compound & symmetry & case & theory & result \\
\hline
CaAu2In & Fm-3m & neutral Au-on-In antisite defect (Au_{In}), periodic cell with 32 atoms & hybrid DFT (HSE06) & density of states within about 0.4 eV of the Fermi level 0.309 states/eV per atom \\
Hf2TaSSe5 & - & neutral Hf monovacancy (V_{Hf}) (next to 2 S and 4 Se) in a sheet, relative to the pure elements, supercell of 27 atoms & DFT (r2SCAN) & defect formation energy 5.42 eV \\